First-principles data

| Compound | Space group | Method | Hole mass in the heaviest direction [mₑ] | Holes' distance to the next band at their edge [eV] | Limited density-of-states mass of the electrons [mₑ] |
|---|---|---|---|---|---|
| LiSr2CuSb2 | P-6m2 | r2SCAN+rVV10 | 0.781 | 0.00 | 1.24 |